Calculated properties

Task: estimate the DFT-HSE06 result for an arsenic interstitial (As$_\text{i}$) in CdI2-type hafnium disulphide.
Answer: distance from the As atom to its nearest neighbour, S (charge +1) 2.64 Å and distance from the As atom to its nearest neighbour, S (charge -1) 2.21 Å

Q: What does r2SCAN+rVV10 give for the band of the Al-N stretch of NH3 bonded to Al (mixed with the motion of the slab's own bonds; wag of NH2 bonded to Al; 4 modes per cell) on AlN(0001) with NH$_{3}$ on one quarter of the topmost Al atoms and NH$_{2}$ on all the others (lateral cell size 1.0 nm²) (remark: not checked against measurements; the slab has an unscreened polarization field)?
A: The infrared intensity (per cell, field normal to the surface) is 4.0 km/mol.

Task: estimate the one-shot HSE06 on r2SCAN+rVV10 orbitals and geometries result for a free-standing (011) slab of polar orthorhombic (Pca21) HfO$_{2}$ with 8 cation layers (polarization along c, H$_{2}$O adsorbed on both sides, 1 per side per 37 Å² surface cell) (remark: not checked against measurements; sensitive to the arrangement of H; the k-mesh can miss a band edge).
Answer: electron affinity (from the bulk band edge, polarization's positive face) 0.31 eV and electron affinity (from the bulk band edge, polarization's negative face) 2.70 eV

Q: What does DFT-r2SCAN give for W-doped InGaZnO$_{4}$ (R3m, 11.1% of Ga sites substituted, 1.4×10²¹ cm⁻³) (ordered uncharged dopants of point symmetry m, crystal with separate gallium and zinc layers, r2SCAN-optimized lattice of the undoped material, spin-orbit effects ignored) (remark: not checked against measurements; another form is close in energy, and other methods may prefer it)?
A: The magnetic moment per dopant is 2.01 μB, the magnetic moment on W is 1.50 μB and the magnetic moment on W's neighbors is 0.16 μB.

Q: What does r2SCAN+rVV10//rev-vdW-DF2 give for AlH(CH$_{3}$)Cl adsorbed on the Al-terminated Al$_{3}$Ta(110) surface (remark: the same calculation in rev-vdW-DF2 missed its lab check)?
A: The adsorption energy (negative if bound) is -2.21 eV and the formation energy (against Al(s), CH4(g), HCl(g) and H2(g)) is -2.16 eV.

Q: What does DFT-PBEsol give for the Al adatom on Al-terminated D513 Cu2Al3(0001) (surface reconstruction not considered) (remark: the same calculation in r2SCAN missed its lab check on pure metals' adatoms; another, rearranged cut of this plane is lower; this ideal face wouldn't be stable in equilibrium)?
A: The migration barrier is 0.88 eV.

Task: estimate the DFT-r2SCAN result for charge-compensated Gd/Si co-doped polar orthorhombic HfO$_{2}$ (Pca2_1) with Gd on 12.5% and Si on 6.25% of cation sites and vacancies on 3.12% of O sites (mechanically free, single Hf$_{26}$Gd$_{4}$Si$_{2}$O$_{62}$ SQS, monodomain, long axis as 1, polarization as 3, sign of P taken from the fluorite reference) (remark: not checked against measurements; the polar phase is strongly distorted; functionals disagree widely).
Answer: piezoelectric constant e33 -1.01 C/m²

Q: What does PBE0-D3(BJ) give for the gas-phase reaction Zn(NMe2)(OiPr) → Zn(OiPr) + NMe2 (remark: not checked against measurements)?
A: The bond dissociation enthalpy at 298 K is 265.0 kJ/mol and the reaction entropy at 298 K and 1 bar is 171 J/(mol K).

Q: What does ωB97M-V//ωB97X-D3(BJ) give for PF$_{3}$⁻ loss from Rh(PF$_{3}$)$_{3}$⁻ to form Rh(PF$_{3}$)$_{2}$ in the gas phase (remark: not checked against measurements)?
A: The dissociation energy at 0 K is 4.79 eV.

Task: estimate the HSE06-D3(BJ)//r2SCAN+rVV10 result for bis(ethylcyclopentadienyl)ruthenium adsorbed on a full inhibitor layer of acetic acid (bound by AcOH + OH* → C2H3O2* + H2O; 3.4 per nm²), less one molecule per cell, on amorphous WO$_{3}$ with an OH density of 4.1 nm⁻², as a model of native W oxide (lateral cell area: 1.46 nm²) (remark: not checked against measurements; its electronic state is in doubt; one patch of a glass that a learned potential made).
Answer: molecular adsorption energy (negative if bound) -1.09 eV

Q: What does transition-state theory on RPBE//r2SCAN+rVV10 give for the ligand transfer F* + AlCl(CH3)2 → Cl* + AlF(CH3)2, which hands Cl to a top Al atom (originally bonded to 5 F) on amorphous AlF$_{3}$ model (lateral cell area of 1.39 nm²) (remark: r2SCAN+rVV10 missed its lab check on barriers; a higher saddle may lie on the way; a lower path may exist; one site of one small amorphous model; the barrier may be largely the molecule's release from another site; the products lie above the transition state)?
A: The log10 of the rate constant of crossing the barrier in s⁻¹ (from the adsorbed state, 150 °C) is 2.6, the log10 of the rate constant of crossing the barrier in s⁻¹ (from the adsorbed state, 250 °C) is 4.6 and the log10 of the rate constant of crossing the barrier in s⁻¹ (from the adsorbed state, 350 °C) is 5.9.

Task: estimate the PBE0-D3(BJ)//ωB97X-D3(BJ) result for the gas-phase ion-pair formation e⁻ + SnCl4(NCMe) → SnCl4⁻ + MeCN⁺ + e⁻ (NCMe: acetonitrile) (remark: not checked against measurements).
Answer: thermochemical threshold energy at 0 K 9.57 eV

Q: What does HSE06 on r2SCAN+rVV10 geometries give for a free-standing (112) film of 8 cation layers cut from tetragonal (P42/nmc) ZrO2 (indexed on a 3.6 × 3.6 × 5.2 Å cell, in-plane lattice relaxed, with areas as cut, bare) (remark: not checked against measurements; the film left that phase as it relaxed, and what it became depends on the search; the k-mesh can miss a band edge)?
A: The ionisation energy (mean of both faces) is 7.64 eV, the electron affinity (mean of both faces) is 2.54 eV and the theoretical band gap (counting any surface states) is 5.10 eV.

Task: estimate the r2SCAN + transition-state theory result for an O vacancy in amorphous InGaZnO4 of low density (4.75 g/cm³) (168-atom sample no. 8) (remark: a learned potential made the glass; not checked against measurements; corrected for the glass's own relaxation; a lower path may be missing).
Answer: activation energy of the defect's diffusivity (charge +2, 100 to 400 °C) 1.55 eV and log10 of the diffusivity's Arrhenius prefactor in cm²/s (charge +2, 100 to 400 °C) -2.3

Q: What does r2SCAN+rVV10 give for SiH3(NMe2) adsorbed on bare anatase TiO2(101) (molecular adsorption, coverage 0.86 nm⁻²)?
A: The net Bader charge on the adsorbate is 0.12 e and the vacuum level shift on adsorption is -0.69 eV.

Q: What does harmonic transition-state theory on optB88-vdW//rev-vdW-DF2 give for B–O bond scission of BO* to B* + O* over Mo(111) (remark: the same calculation in rev-vdW-DF2 missed its lab check on barriers)?
A: The log10 of the forward rate constant in s⁻¹ (200 °C) is 3.0, the log10 of the forward rate constant in s⁻¹ (300 °C) is 4.7, the log10 of the forward rate constant in s⁻¹ (400 °C) is 5.8 and the log10 of the backward rate constant in s⁻¹ (300 °C, per site at unit coverages) is 7.5.